## MoSeTe (space group Imm2), sheet, 1 layer
HISS results
theoretical energy band gap: 1.65 eV

## 2H-TaS2, point defect Sn_Ta, 1-in-8 replacement
rev-vdW-DF2 results
remark: doubtful: the cells may differ in a second way, such as a distortion that only some of them made, so their differences needn't come from the stated change
electronic DOS in a window of about ±0.4 eV centered on the Fermi energy: 0.523 states/eV per atom

## monoclinic Nb3WV2C6 (space group Pm), neutral point defect v_V (site 1 of 2), supercell of 24 atoms
r2SCAN+SOC results
electronic DOS in a window of about ±0.4 eV centered on the Fermi energy: 0.365 states/eV per atom

## (110) orthorhombic NbRh surface (space group Pmma), 3.7 Å thick layer
r2SCAN+rVV10 results
vacuum work function: 3.97 eV

## (110) orthorhombic CsUAgSe3 surface (space group Cmcm), 4.0 Å thick layer
MACE-MPA-0 (machine-learned potential) results
surface energy per unit area: 0.44 J/m²

## monoclinic Hf3VS4Se4 (space group Pm), nanosheet, 1-layer
r2SCAN+D3(BJ) results
average nearest-neighbor distance: 2.523 angstrom
vertical distance between the top and bottom atoms: 3.164 angstrom
cell length a: 3.612 angstrom
unit-cell parameter b: 12.58 angstrom

## Ca3Ir2Ga (space group R-3c)
HISS results
electronic DOS in a window of about ±0.4 eV centered on the Fermi energy: 0.405 states/eV per atom

## monoclinic Co3In2O8 (space group C2/m)
HSE12 results
largest local spin magnetic moment μ_spin: 0.245 Bohr magnetons

## Ti5Te4 (space group I4/m), (101) surface, 6.9 Å film
HSE06 results
theoretical energy band gap: 0.00 eV

## rhombohedral La2O3 (space group R-3c), point defect N_O, 1-in-18 replacement
PBEsol results
theoretical largest gap near E_F: 2.765 eV
theoretical HOMO-LUMO gap: 0.228 eV
experiment: undoped La2O3 (P-3m1): band gap 6.0 eV (approximate)

## (001) monoclinic LaIn3Bi2 surface (space group C2/c), 4.6 Å thick layer
optPBE-vdW results
ionization energy: 4.29 eV

## monoclinic Ca3Ag2F8 (space group P2/m)
SevenNet-0 (machine-learned potential) results
isotropic shear modulus μ (Hill approximation): 10.13 GPa
Hill Young's modulus E_H: 27.82 GPa
Voigt-Reuss-Hill Poisson ratio ν_VRH: 0.373
longitudinal wave speed c_L in a polycrystal: 3.903 km/s
polycrystalline transverse sound velocity: 1.755 km/s
Debye temperature Θ_D from the average sound velocity: 221.1 K

## (100) tetragonal NbSiSb surface (space group P4/nmm), 3.6 Å thick layer
PBEsol results
theoretical energy band gap: 0.00 eV

## rhombohedral Mg4Zn3 (space group R-3)
HISS results
electronic DOS in a window of about ±0.4 eV centered on the Fermi energy: 0.266 states/eV per atom

## monoclinic Ga3Al5N7As (space group Cm), neutral point defect V_N (site 1 of 7), 32-atom cell, chemical potentials of the pure elements
MACE-MPA-0 (machine-learned potential) results
formation energy E_f: 4.98 eV

## hexagonal Co6HfSi4 (space group P-6m2)
r2SCAN results
V/N: 11.6 Å³/atom

## HfPdNi (space group I4mm), (110) surface, 4.6 Å film
PBEsol results
electronic DOS in a window of about ±0.2 eV centered on the Fermi energy: 0.696 states/eV per atom

## tetragonal TiPd6Ni (space group P4/mmm), neutral point defect V_Pd (site 2 of 2), supercell of 32 atoms
r2SCAN results
electronic DOS in a window of about ±0.4 eV centered on the Fermi energy: 0.761 states/eV per atom
spin polarization P close to the Fermi level: -21.10 %
largest local spin magnetic moment μ_spin: 1.238 Bohr magnetons

## hexagonal Y2RuFe3 (space group P6_3/mmc)
PBEsol results
theoretical energy band gap: 0.00 eV

## (110) tetragonal Au5AgZn4 surface (space group P4/mmm), 8.6 Å thick layer
HSE06 results
vacuum work function: 4.66 eV

## (100) orthorhombic CaPtAl surface (space group Pnma), 7.1 Å thick layer
HSE06 results
theoretical energy band gap: 0.00 eV

## orthorhombic La2Ru3CoGa4 (space group C222), point defect Ir_Ru (site 2 of 3), 1-in-9 replacement
HSE06 results
energy of substitution: -0.99 eV

## LuMn2Ge2 (space group I4/mmm), (100) surface, 3.8 Å film
HSE06 results
remark: doubtful: it includes the strain energy of another functional's geometry
surface energy per unit area: 1.29 J/m²

## Si4C3Ge (space group Pmn21)
r2SCAN+D3(BJ) results
electronic DOS in a window of about ±0.4 eV centered on the Fermi energy: 0.115 states/eV per atom